DFT results

Q: What does r²SCAN+rVV10 give for Rh2GeS5 [P-1]?
A: The density is 4.95 g/cm³, the energy above competing phases is 112 meV/atom and the cohesive energy is 4.33 eV/atom.

Task: estimate the r2SCAN meta-GGA result for V2SiO4 [No. 62].
Answer: density 4.22 g/cm³, energy above competing phases 52 meV/atom and cohesive energy 6.19 eV/atom